Computed values

r2SCAN meta-GGA gives In5 N1 P2 Sb2 (11-20) (R3m) (6.3 Å slab) (remark: doubtful: the cells may differ in a second way, such as a distortion that only some of them made, so their differences needn't come from the stated change) a valence band maximum below the vacuum level of 5.1 eV.
r2SCAN0 gives Al4 As4 Cd1 S1 (Cm) a calculated VBM–CBM gap of 3.2 eV.
r2SCAN+D3(BJ)-ATM gives a neutral Ga-site vacancy (V_Ga) (next to 3 As and 1 Sb) in As3 Ga2 In5 Sb4 (Cm) (42-atom cell, μ_i = μ_i(pure element)) (remark: doubtful) a ΔE_f of 2.2 eV.
r2SCAN meta-GGA gives a Nb atom occupying a Cu lattice site (Nb_Cu) in delafossite YCuO2 (R-3m) (Nb doping level: 14.3%) (remark: doubtful: the cells may differ in a second way, such as a distortion that only some of them made, so their differences needn't come from the stated change) a largest on-site spin moment of 0.736 Bohr magnetons.
HSE06 hybrid DFT predicts that Fe4 Mn1 Ni5 Pd2 Pt4 (P2/m) (remark: doubtful: it includes the strain energy of another functional's geometry) has an enthalpy of mixing ΔH_mix from the C2/m end members Fe2Pt2PdNi3 and Fe2Pt2PdMn3 of -18.50 meV atom⁻¹.
r2SCAN+rVV10+SOC predicts that a Ta atom occupying a Mo lattice site (Ta_Mo) in Co12 Mo2 Ti1 W1 (P-6m2) (substituted fraction x = 1/6) has a ΔE_sub of -0.9 eV.
DFT (PBEsol) gives a (11-20) slab of Ba1 Pt1 Si1 Sr1 (ca. 11 Å thick, in the ordered crystal's own setting, outermost Ba sites occupied by K) a mean density of states in a window of roughly ±0.2 eV centred on E_F of 0.756 states/eV per atom.
SevenNet-0 (machine-learned potential) predicts that O10 Sn2 Ti1 Zn2 Zr1 (Cm) has a transverse elastic wave velocity in the polycrystal of 2.963 km s⁻¹ and a θ_D^el of 418.4 K.
mBEEF predicts that a Cu atom occupying a Pd lattice site (Cu_Pd) in Pd2 Pt5 Y1 (Pbam) (substituted fraction x = 1/8) (remark: doubtful: it includes the strain energy of another functional's geometry) has a ΔE_sub of 0.0 eV.
r2SCAN meta-GGA predicts that Sb substituting for Ge in Sc3GeTe2 (C2/c) (1 in 6) has a ΔE_sub of -0.2 eV.
DFT (PBEsol) gives Al5 Ti2 (100) (C2/m) (11.3 Å slab) a work function φ of 3.8 eV.
HSE06 hybrid DFT gives a Bi atom occupying a S lattice site (Bi_S) (site 3 of 3) in ordered ZnS0.6Te0.4 (R3m) (substituted fraction x = 1/12) (remark: doubtful: it includes the strain energy of another functional's geometry) a ΔE_sub of 3.2 eV.
r2SCAN meta-GGA gives O substituting for N (next to 3 Al and 1 In) in InAl4N5 (I-4) (1 in 20) a lattice parameter a of 7.094 Å, a cell parameter along the c axis of 4.514 Å, an average distance from the dopant site to its 4 nearest neighbors of 2.018 Å and a ΔV/V (per-atom volumes) of 0.635 %.
DFT-LDA gives N4 O1 Sr8 (001) (F-43m) (10.8 Å slab) a work function φ of 2.7 eV.
r2SCAN+SOC gives Sc5IrPt4 (P4/mmm) a mean density of states in a window of roughly ±0.2 eV centred on E_F of 0.526 states/eV per atom.
EV93 predicts that the (010) surface of Rh2CoCu2Al5 (Amm2) (8.3 Å film) has a magnetic moment per atom of 0.0 μB per atom.
HSE06 hybrid DFT predicts that Ag2 Na1 Se2 Tl1 (P-3m1) has a calculated VBM–CBM gap of 0.7 eV.
r2SCAN meta-GGA predicts that NiPd3Cu2Sn2 (Pmmm) has an atomic volume of 15 Å3/atom.
r2SCAN meta-GGA gives substitutional Li (Li_Ge) (site 1 of 2) in 4H-germanium (P63/mmc) (substituted fraction x = 1/32) (remark: doubtful: the k-mesh, or the interpolation on it, may be too coarse) an average distance from the dopant site to its 4 nearest neighbors of 2.429 Å and a ΔV/V (per-atom volumes) of 0.119 %.
HSE06 hybrid DFT predicts that Bi1 Br6 Cs1 Ge1 (11-20) (P312) (3.6 Å slab) has a valence band maximum below the vacuum level of 6.6 eV.
optB88-vdW predicts that Ir1 Si7 Y4 (P-6m2) (middle dopant–dopant configuration) (remark: doubtful: it includes the strain energy of another functional's geometry) has a defect pairing energy (negative when pairing is favourable) of 0.791 eV.
HSE06 hybrid DFT predicts that a neutral Ag-on-Bi antisite (Ag_Bi) (site 2 of 2) in Ag1 Bi2 O6 Pt1 (R3) (simulation box of 30 atoms) (remark: doubtful: the average over energy may be far from the value at the Fermi level itself, and can even change the other way) has a mean density of states in a window of roughly ±0.4 eV centred on E_F of 0.112 states/eV per atom.
vdW-DF3-opt1 gives a neutral W-on-Mo antisite (W_Mo) in ordered ZrW0.5Mo1.5 (R-3m) (24-atom cell, μ_i = μ_i(pure element)) (remark: doubtful: it includes the strain energy of another functional's geometry) a ΔE_f of 0.0 eV.
r2SCAN+rVV10 predicts that Cr1 N5 Ti4 (R-3m) (remark: doubtful: it includes the strain energy of another functional's geometry) has a ΔH_f of -1.8 eV atom⁻¹.
DFT (PBEsol) predicts that K4 Sb2 Zn1 (11-20) (R-3m) (11.9 Å slab) has an EA of 2.3 eV.
r2SCAN+SOC gives the (110) surface of Zr2Pt3Si4 (Cmce) (5.1 Å film) (remark: doubtful: it includes the strain energy of another functional's geometry) a surface energy of 1.5 J/m².
EV93 gives a neutral N-site vacancy (V_N) in Cl1 H2 Hg1 N1 (Pmma) (simulation box of 40 atoms) a calculated largest energy gap near the Fermi level of 1.520 eV and a calculated E_gap (HOMO-LUMO) of 0.315 eV.
PBEsol+SOC predicts that Ag1 Al3 Co2 (P4/mmm) has a mean density of states in a window of roughly ±0.2 eV centred on E_F of 0.534 states/eV per atom.
r2SCAN meta-GGA predicts that In2 Pd1 Zr1 (001) (Cmcm) (3.5 Å slab) has an average nearest-neighbor distance of 2.795 Å, a vertical distance between the film's topmost and bottommost nuclei of 2.857 Å and a minimum atomic pair distance r_min of 2.733 Å.
DFT-LDA gives a (001) slab of La3 Rh1 Se2 (ca. 9 Å thick, in the ordered crystal's own setting, outermost Se sites occupied by S) a work function φ of 2.8 eV.
SCAN+rVV10 gives Au1 Ge1 Zr4 (101) (P4/mcc) (4.2 Å slab) (remark: doubtful: it includes the strain energy of another functional's geometry) a surface energy of 1.9 J/m².
N12 predicts that Cu1 In2 Pd8 (100) (C2/m) (20.0 Å slab) has a work function φ of 4.1 eV.